Computed values

compound, symmetry, system, functional, remark, result, expt.
CaCd3, #221, "neutral Cd interstitial, Cd-rich limit, 32-atom supercell", DFT (PBEsol), -, energy of formation -1.3 eV, -
2H-tin disulfide, #164, "sheet, 4 monolayers", r2SCAN+rVV10, -, ionisation energy 6.9 eV, SnS2 (P-3m1): ionisation energy = 6.54 eV
RuCoNi, #156, -, DFT (PBEsol), -, stiffness matrix element C12 190.2 GPa; stiffness matrix element C13 131.4 GPa; stiffness matrix element C33 459.6 GPa; stiffness matrix element C44 112.5 GPa; maximum local spin moment 1.325 μ_B; Poisson's ratio νH in the Hill approximation 0.290, -
GaAlN2, #31, -, DFT (PBE), -, calculated min. direct gap 2.769 eV, -
Cs2PtCl5F, #107, -, DFT (r2SCAN), -, largest normal-mode wavenumber at the simulation cell's Brillouin-zone center 518.8 1/cm; mixing energy relative to Cs2PtF6 and Cs2PtCl6 in the Fm-3m structure 15.87 meV per atom, -
hafnium germanate, #65, "(100)-oriented surface, 6.6 Å thick", optB86b-vdW, -, electron affinity χ 6.7 eV, -
Ga4AlN3P2, #160, -, DFT (LDA), doubtful: it includes the strain energy of another functional's geometry, heat of formation -0.6 eV/atom, -
Rb3NaMg4F12, #229, -, DFT (PBE), -, mean atomic volume 14 Å3/atom, -